With harmonic transition-state theory on r²SCAN+rVV10//rev-vdW-DF2, we obtain for the reaction H2* + Br* → HBr* + H* on Si-terminated C49-TiSi2(021) (axes a < c < b) (remark: the same calculation in rev-vdW-DF2 missed its lab check on barriers) a common logarithm of the rate constant of the forward reaction in s⁻¹ per site, at 200 °C and unit coverages of -5.6, a common logarithm of the rate constant of the forward reaction in s⁻¹ per site, at 300 °C and unit coverages of -3.0, a common logarithm of the rate constant of the forward reaction in s⁻¹ per site, at 400 °C and unit coverages of -1.1 and a log₁₀(k_−1/s⁻¹), reverse step, per site with θ = 1 for each reacting adsorbate, T = 300 °C of 8.1.

Calculations on an intermediate local minimum on the potential energy surface for the gas-phase addition WO2Cl2 + HCHO → W(HCOO)(OH)Cl2 (singlet, whose only reacting bonds are the old H-C and the new C-O) with PW6B95-D3(BJ)//ωB97X-D3(BJ) (remark: not checked against measurements; strong spin-orbit coupling is left out) yield a 298 K enthalpy referenced to the isolated reactants of -32.9 kJ/mol.

With CCSD(T)//PBE0-D3(BJ), we obtain for the gas-phase reaction [GaH2(OtBu)]2 → 2 GaH2(OtBu) (remark: not checked against measurements) a heat of dissociation at 298 K of 203.5 kJ/mol.

Calculations on gaseous Hacac (name: acetylacetone (enol)) with CCSD(T)//ωB97X-D3(BJ) yield a VIE of 9.17 eV and an adiabatic ionisation potential (AIP) of 8.80 eV.

Calculations on the gas-phase reaction As(OiPr)3 → AsH(OiPr)2 + Me2CO with transition-state theory on PBE0-D3(BJ) (remark: not checked against measurements) yield a log10(k∞/s⁻¹) at 200 °C of -8.4, a log10(k∞/s⁻¹) at 300 °C of -4.6 and a log10(k∞/s⁻¹) at 400 °C of -1.9.

With r2SCAN, we obtain for aluminum on the titanium site (AlTi) in RuTi [Pm-3m] (remark: not checked against measurements) a defect formation energy of dissolved Al, chemical potentials fixed by bulk Al and bulk Ti of -0.40 eV.

With rev-vdW-DF2, we obtain for the reaction MoOCl4* → MoOCl3* + Cl* on Mo(110) precovered with 8.0 Cl per nm² (1.12 nm² cell) (remark: this method missed its lab check on clean surfaces' barriers; the layer rearranges into a higher form than its reference, and a lower one may exist; any barrier to entering the layer is left out; only an estimate, as no saddle converged) an ETS − E(gas-phase reactant) of -1.08 eV.

With r²SCAN ΔSCF, we obtain for an In atom (with a share of the trapped electrons; neighbours O at 2.08, 2.17, 2.18 and 2.22 Å; nearest metal Zn at 2.65 Å; 1.86 Å from the defect) at an O vacancy (charge 0; the missing O was bonded to 3 In and 1 Zn; nearest metals Zn at 1.8 Å, In at 1.9 Å, In at 2.1 Å, In at 2.2 Å and In at 3.6 Å) in amorphous In-Ga-Zn-O (In:Ga:Zn = 2:1:1) (remark: not checked against measurements; a learned potential made the glass; includes a lasting rearrangement of the glass) a core-electron binding energy shift ΔCEBE of In 3d from the In mean in the defect-free film of -0.45 eV.

With RPBE, we obtain for an O vacancy near the interface of nitrided SiO2 on the polar faces of 4H-SiC (0.4 Å into the amorphous SiO2 from interface 1, the Si face, (0001), of 4H-SiC against nitrided SiO2, total charge 0, reaction: Si-Si + H2O → Si-OH + H-Si) (remark: one path at one site in one model; may include a change elsewhere in the stack; an end point may not be fully relaxed; not checked against measurements) a ΔEIS vs. neutral site + H2O(g) of 0.29 eV, an apparent reaction barrier measured from the isolated neutral site and gaseous H2O of 1.44 eV and a final-state energy, EFS, with the bare neutral site and H2O in the gas phase as the energy zero of -0.21 eV.

Calculations on CCHCHCO adsorbed on Rh(111) precovered with 6.0 O per nm² (1.01 nm² cell) with r²SCAN+rVV10//rev-vdW-DF2 (remark: the same calculation in rev-vdW-DF2 missed its lab check on clean surfaces; the layer rearranges into a higher form than its reference, and a lower one may exist; the slab's lower magnetic state isn't used) yield an E_form (ref. CH4(g), H2O(g), H2(g)) of 5.66 eV and an E_ads − E_ads(clean surface), positive if weaker of 1.09 eV.

Calculations on the vacancy–vacancy complex (VGa–VN) in GaN (gallium mononitride) (total magnetization (μB): 1 for q = -1, 0 for q = -2) with HISS (remark: such values missed their lab check) yield an emission FWHM at 0 K for electron capture in charge state -1 of 0.45 eV and a PL band width W(0 K) for hole capture by the -2 state of 0.43 eV.

Calculations on the reaction CH2NH2* → CH2NH* + H* on Al/Rh-terminated RhAl(110) with RPBE//rev-vdW-DF2 (remark: not checked against measurements) yield a reaction energy with each species adsorbed separately of 0.12 eV.

Calculations on an O atom (bonded to 2 Ga and 1 Zn; 2.88 Å from the defect) at interstitial H (charge -1; as a hydroxyl; nearest metals In at 2.6 Å, Zn at 2.6 Å, Ga at 3.0 Å, Ga at 3.0 Å and Ga at 3.1 Å) in amorphous InGaZnO4 of low density (5.24 g/cm³) with HSE06 on r²SCAN geometries (remark: such values missed their lab check; a learned potential made the glass; metals trap two of the electrons, and in HSE06 such forms are almost never as stable as charge +1) yield a ¹⁷O quadrupole coupling constant (C_Q) of 5.09 MHz.

Calculations on Ti(CH3)2Cp2 adsorbed on Al-terminated Al3Ti(110) precovered with 2.7 CH3CH(CH2)CH3 per nm² (1.87 nm² surface supercell) with r²SCAN+rVV10//rev-vdW-DF2 (remark: the same calculation in rev-vdW-DF2 missed its lab check on clean surfaces; the program warned about an electronic state; an adsorbed state may be short-lived; it may split as it lands) yield an adsorbate binding energy (negative = attractive) of -1.03 eV.

With ωB97X-D3(BJ), we obtain for gaseous hfac⁻ (singlet, anion of: the neutral radical of the hexafluoroacetylacetonato ligand) a ZPE correction of 1.758 eV.

With ωB97M-V//ωB97X-D3(BJ), we obtain for gaseous Rh(NH2)3 (name: triamidorhodium) a proportion of Rh 4d character in the vertically ionised molecular orbital of 73 %, a proportion of Rh 5s character in the vertically ionised molecular orbital of 15 %, a proportion of N 2p character in the vertically ionised molecular orbital of 10 % and an RMS radius of the vertically ionized orbital of 1.2 Å.

With RPBE, we obtain for the Mo monomer on Ru(0001) with a quarter of the first-layer atoms replaced by Cu (remark: not checked against measurements; the added element's arrangement is assumed) an adatom migration barrier for hopping in the most favorable direction of 1.315 eV.

With one-shot HSE06 on r²SCAN+rVV10 orbitals and geometries, we obtain for a free-standing (100) film of 6 cation layers cut from rutile (P42/mnm) TiO2 (2×2 cell, with 3 NH3 taken up on each face per 54 Å² cell) (remark: not checked against measurements; these methods wrongly put other TiO2 phases below rutile) a ΔE vs. bulk rutile (P42/mnm) + free NH3 at 0 K of 16.6 meV per cation.

With rev-vdW-DF2//r²SCAN+rVV10, we obtain for the reaction 1/2 Cl2(g) → Cl(surface) on clean Al(100) surface after uptake of 0.8 Cl atoms/nm² (surface unit cell of 1.27 nm²) (remark: r2SCAN+rVV10 missed its lab check) a mean reaction energy between zero coverage and this coverage of -2.07 eV.

Calculations on titanium on the aluminum site (TiAl) in In3AlAs4 [P-43m] (alloy with ordered site occupancies) with HSE06 (remark: this method missed its lab check) yield a most positive thermodynamically stable charge state of 1 e and a lower limit of the stable charge states of 0.00 e.

With HSE06, we obtain for cadmium on the indium site (CdIn) in c-diindium trioxide (ground-state structure at each charge state q) (remark: not checked against measurements) a (0/-) CTL above the VBM of 0.89 eV, a pressure coefficient of the energy separation from the VBM up to the (0/-1) level of 10 meV/GPa and a d[EC − ε(0/-1)]/dP of 27 meV/GPa.

Calculations on a pair of neutral Ca and Y atoms in vacuum (lowest state found, referenced to the free atoms) with scalar-relativistic r²SCAN (remark: not checked against measurements) yield an interatomic potential at 0.25 Å of 8387.1 eV, an interatomic potential at 0.3 Å of 5519.6 eV, an interatomic potential at 0.35 Å of 3851.0 eV, an interatomic potential at 0.4 Å of 2675.2 eV, an interatomic potential at 0.45 Å of 1898.0 eV and an interatomic potential at 0.5 Å of 1392.0 eV.

With transition-state theory on optB88-vdW//r²SCAN+rVV10, we obtain for the reaction MoCl5 → MoCl4* + Cl* at a full inhibitor layer of p-toluidine (bound by toluidine → C7H8N* + ½ H2; 2.0 per nm²) on bare tungsten(110) (supercell area 1.48 nm², p_gas = 10 Pa) (remark: not checked against measurements; each molecule is taken to wait as the bound ion; the adsorbed precursor is ionized, so this holds only at about one per cell; the inhibitors move aside, over an unknown barrier; the product can fall back, so it assumes a further step that takes 1 s; with estimated vibrations) a log10 of the site-normalized net reaction rate in s⁻¹ at 250 °C, with competing channels neglected of -18.7, a log10 of the site-normalized net reaction rate in s⁻¹ at 400 °C, with competing channels neglected of -14.6 and a log10 of the site-normalized net reaction rate in s⁻¹ at 550 °C, with competing channels neglected of -12.1.

Calculations on the gas-phase reaction Ti(NMe2)4(thf) → Ti(NMe2)4 + THF (thf: tetrahydrofuran) with PBE0-D3(BJ) (remark: a ligand is only loosely held) yield a length of the Ti-O bond to the dissociating ligand before dissociation of 4.665 Å, a total Wiberg-Mayer bond order to the leaving ligand of 0.00, a Bader fragment charge of the leaving ligand before dissociation of -0.01 e and a vertical bond dissociation energy, electronic energy only of 29 kJ/mol.